Calculations on the reaction O2* → 2 O* on Ir(211) precovered with 1.6 (Cp) per nm² (1.82 nm² cell) with rev-vdW-DF2 (remark: this method missed its lab check on clean surfaces' barriers; any barrier to entering the layer is left out) yield an ETS − E(gas-phase reactant) of -2.60 eV.